DFT results

crystal; experimental value; method; Vickers hardness (empirical estimate) [GPa]; longitudinal speed of sound in a polycrystal [km/s]; transverse speed of sound in a polycrystal [km/s]; elastic Debye temperature [K]
gray tin (tin); "Debye temperature 210 K (gray); Sn (I41/amd): longitudinal speed of sound 3.32 km/s (298 K), transverse speed of sound 1.67 km/s (293 K, isotropic solid); Sn (phase not stated): microindentation hardness 0.0696 GPa (projected-area hardness from both Knoop diagonals, 0.98 N load, high-purity metal, Knoop indenter)"; PET-OMAD-S (machine-learned potential); 2.787; 3.424; 1.805; 184.0